Calculated properties

compound, space group, system, method, formation energy [eV per atom], experiment
Mg₈Rh₃IrCu₁₂, R3̄m, -, r²SCAN, -0.22, -
Pt₂Bi₅, C2/c, -, r²SCAN+rVV10, -0.18, -
Sr17Ti14O45, Amm2, -, r²SCAN+U, -3.40, -
Hg11Te13, P-42m, no spin, r²SCAN+rVV10, -0.05, -
Cs2La2GeTe2, R-3m, -, vdW-DF-cx, -1.04, -
Zr₅CTe₃, Pnma, -, GGA-PBEsol, -0.75, -
ZrPt, P4/nmm, -, r²SCAN, -0.93, ZrPt (Cmcm): formation enthalpy = -190 kJ/mol
BiScO₄, P1̄, -, r²SCAN+rVV10, -2.20, -
HoSc3Se, Pbcm, -, r²SCAN, -0.78, -
Mg₄Se₃S, P4̄3m, -, r²SCAN+rVV10, -1.49, -
Al₃₁Bi₂Sb₁₅As₁₆, C2, -, HSEsol, -0.37, -
Zr3Ir, Pm-3n, -, r²SCAN, -0.47, -
In₃AsSe₆, P1̄, -, r²SCAN+rVV10, -0.51, -
CuInMo2O8, C2/c, -, r²SCAN, -1.87, -
TiTa₂AlB₄, P6₃/mmc, -, r²SCAN, -0.82, -
KIr₂HgPb₅, I4/mcm, -, r²SCAN, -0.01, -